Pt3Zn3Ge2 [Pm, No. 6], indium substituting for zinc (next to 5 Pt and 1 Zn), 1 in every 12 substituted by r²SCAN => DOS near EF (about ±0.4 eV) 0.288 states/eV per atom
TiMoSi2 [Pmm2, No. 25], indium substituting for silicon (next to 2 Mo, 6 Si and 4 Ti), 1 in every 16 substituted by revTPSS => DOS near EF (about ±0.4 eV) 0.481 states/eV per atom
TiCo2NiSi2 [Pmc2_1, No. 26], aluminum substituting for silicon (next to 5 Co, 3 Ni, 2 Si and 2 Ti), 25% Al doping by PBEsol => DOS near EF (about ±0.4 eV) 0.675 states/eV per atom
YPtGa3 [I-4m2] by LDA => DOS near EF (about ±0.4 eV) 0.388 states/eV per atom